Formula	Symmetry	Case	Method	Result
tetragonal lithium indium oxide	-	-	DFT (PBEsol)	calculated lowest direct band-gap energy E_dir 2.562 eV
TaNbO₅	P2₁/m	under biaxial strain of +1.5% in the (001) plane	DFT (PBE)	V/N 14.4 A^3/atom